[r2SCAN with spin-orbit coupling] ZnBe3Se4 (zinc beryllium selenide) in I-42m, tetragonal: spin-orbit split-off energy ΔSO (r2SCAN) = 0.411 eV, valence-band-edge spin splitting calculated with r²SCAN = 0.000 meV, r2SCAN k-linear spin-splitting coefficient at the VBM = 0.00 eV Å, relative weight of the Rashba component in the r2SCAN valence-band-edge spin texture = 0.00 %, conduction-band-edge spin splitting calculated with r²SCAN = 0.000 meV
[r2SCAN+rVV10] GaSn2Ge2 (gallium tin germanide) in I41/amd, tetragonal: atomic volume = 27.2 Å³ per atom
[DFT-r2SCAN] K2BiIrO6 in Fm-3m, (210) surface: workfunction = 4.99 eV
[DFT-r2SCAN] Al2B2O7Sr in P312, trigonal: mass per unit volume = 2.73 g/cm³, energy above the lowest-energy combination of other phases = 23 meV atom⁻¹, E_coh = 6.50 eV atom⁻¹
[DFT-r2SCAN] Nb19Ge5 (niobium germanide) in P2/m, monoclinic, (110) surface: surface energy γ = 2.27 J/m²
[DFT-r2SCAN] CaCoO3 (calcium cobalt oxide) in Imma, orthorhombic: atomic volume = 10.3 Å³ per atom
[DFT-r2SCAN] SiO2 (silica) in C2/m, monoclinic: calculated band gap Eg = 7.44 eV; vs measured: SiO2 (phase not stated): band gap 9.2 eV
[DFT-r2SCAN] MnNiAl4 intermetallic in P1, triclinic: E_f = -0.29 eV atom⁻¹